PBE predicts that Ta3Mo3N4 (P4mm) has a density of electronic states g(E) within roughly 0.2 eV on either side of the Fermi level of 0.335 states/eV per atom. SCAN gives Sr<sub>2</sub>ZrRuO<sub>6</sub> (No. 123) (at 2 gigapascals) a density of electronic states g(E) within roughly 0.2 eV on either side of the Fermi level of 0.478 states/eV per atom and a maximum spin magnetic moment on a single atom of 0.000 μB.